Computed values

With r2SCAN meta-GGA, we obtain for Ca$_{3}$Al$_{2}$O$_{6}$ (tricalcium aluminate) (space group I4/mmm) an enthalpy of formation of -3.25 eV per atom. Experiment gives Ca3Al2O6 (Pa-3) a formation enthalpy of -3587.8 kJ/mol (298.15 K).

With SevenNet-l3i5 (machine-learned potential), we obtain for TaNbBi2P2 (space group Pm) (remark: doubtful: it relaxed to a cell whose proportions differ from the given one's by over 8%) an enthalpy of formation of -0.18 eV per atom.